compound & space group & theory & calculated energy band gap [eV] \\
\hline
weberite-type Na$_2$NiCrF$_7$ & - & HSE06 & 5.41 \\
Hf$_3$Ni$_4$As$_4$ & I$\bar{4}$2m & HSE06 & 0.76 \\
BaUS$_3$ & Imma & r2SCAN+rVV10 & 0.38 \\
K4P2Se6·4H2O & Cmce & HSE06 & 2.99 \\
PtTe$_2$S$_6$ & C2/m & HSE06 & 1.17 \\
Zr$_4$GaGe$_3$ & Pm & r2SCAN & 0.00 \\
EuAg$_2$SiSe$_4$ & I222 & HSE06 & 0.87 \\
Y$_5$GaS$_5$ & C2/m & HSE06 & 0.00 \\